Simulation summary

Formula	Symmetry	Case	Method	Remark	Result
In3PAs2	P3m1	(11-20) surface, 8.5 Å film	PW91	-	ionization potential 5.04 eV
MgAg	R-3m	-	DFT (PBEsol)	-	elastic stiffness coefficient c13 39.96 GPa; elastic stiffness coefficient c33 142.1 GPa; elastic stiffness coefficient c44 24.84 GPa; ν (Hill average) 0.360; polycrystalline longitudinal sound velocity 4.029 km s⁻¹; shear sound speed (polycrystalline) 1.886 km s⁻¹
Ba3GeO5	I4/mcm	neutral Ba vacancy (8-fold site), 36-atom cell	DFT (r2SCAN)	-	highest spin moment of any atom 0.517 μ_B
nickel	-	(111) film, ~10 Å thick, outermost Ni replaced by Fe	DFT (PBE)	-	computed band gap 0.00 eV
CuO2Sn	#99	sheet, thickness 1 layer	MACE-MPA-0 (machine-learned potential)	doubtful: it includes the strain energy of another functional's geometry	formation energy from the elements -0.96 eV atom⁻¹
PbSnTe2	R-3m	(11-20) surface, 9.0 Å film	DFT (PBE)	-	conduction band minimum below the vacuum level 3.92 eV
Al2As3In	#156	(11-20) facet, 4.1-Å-thick slab	DFT (PBE)	doubtful: it includes the strain energy of another functional's geometry	E_surf 0.47 J m-2
HfSe6TiZr	#146	sheet, 2L	RPBE	doubtful	work function φ 5.20 eV
VSi	Amm2	(010) surface, 10.5 Å film	DFT (PBE)	-	mean distance to the closest neighbouring atom 2.486 Å; slab thickness d between the centres of the outermost atoms 8.893 Å; closest atom–atom distance 2.443 Å
ordered Zr0.5Ti0.5N	#59	(010) facet, 8.8-Å-thick slab	DFT (r2SCAN)	-	work function φ 2.25 eV
Al3Ru2	#139	(001) facet, 21.4-Å-thick slab	revPBE	doubtful	near-Fermi-level density of states (DOS, window half-width ≈ 0.2 eV) 0.224 states/eV per atom
AlAsGaSb	#24	-	WC	-	computed band gap 0.64 eV
β-cobalt aluminide	-	(110) facet, 8.0-Å-thick slab	DFT (PBE)	doubtful: it includes the strain energy of another functional's geometry	E_surf 2.15 J m-2
xenotime yttrium phosphate	#141	As_{P} defect, 1/6 substitution	DFT (r2SCAN)	-	a-axis length 6.926 Å; lattice constant c 6.076 Å; average distance from the dopant site to its 4 nearest neighbors 1.683 Å; volume change per atom 1.815 %
hexagonal lithium peroxide	-	(11-20) facet, 6.3-Å-thick slab	DFT (PBE)	-	ionization potential 4.35 eV
SrGa2H2	P-3m1	(11-20) surface, 4.4 Å film	WC	-	computed direct gap E_g,dir 0.439 eV